Computed values

HSE06 on r²SCAN geometries predicts that an In atom (bonded to 5 O; 3.30 Å from the defect) at an O vacancy (charge 0; the missing O was bonded to 2 Ga and 3 Zn; nearest metals Zn at 1.7 Å, Ga at 1.7 Å, Ga at 2.3 Å, Zn at 2.4 Å and Zn at 2.5 Å) in a-InGaZnO4 at a low density of 5.53 g/cm³ (remark: such values missed their lab check, which had only other elements; a learned potential made the glass) has a ¹¹⁵In quadrupole coupling C_Q (eQV_zz/h) of 172 MHz.